1. Ag2GeS3(100) surface in Cmc21, orthorhombic: DFT (r2SCAN) surface energy 0.17 J/m2
2. Nb4BeSi(201) surface in P4/mcc, tetragonal: DFT (r2SCAN) surface energy 2.80 J/m2
3. Y2ZrBi2Se(10-11) surface in P63/mmc, hexagonal: DFT (r2SCAN) surface energy 0.85 J/m2
4. MgCrS2 in C2/c, (11-3) surface: DFT (r2SCAN) surface energy 0.42 J/m2
5. Hf2SnO2(103) surface in I4/mmm, tetragonal: DFT (r2SCAN) surface energy 1.06 J/m2
6. Ba2Mn2O5(10-1) surface in C2, monoclinic: DFT (r2SCAN) surface energy 1.00 J/m2
7. C12H8N4S2(111) surface in P21/c, monoclinic: r²SCAN+rVV10 surface energy 0.12 J/m2
8. lithium metathiogermanate(100) surface in Cmc21, orthorhombic: DFT (r2SCAN) surface energy 0.29 J/m2
9. Mn2TiGe(100) surface in Fm-3m, cubic: r²SCAN+rVV10 surface energy 1.77 J/m2
10. K2NaSbCl6(001) surface in P21/c, monoclinic, another cut: DFT (r2SCAN) surface energy 0.23 J/m2
11. Na7VO6 in P213, (201) surface: DFT (r2SCAN) (remark: perhaps lowered by a distortion) surface energy 0.61 J/m2
12. Ge3ReO8 in Pmn21, (010) surface: DFT (r2SCAN) (remark: perhaps lowered by a distortion) surface energy 1.04 J/m2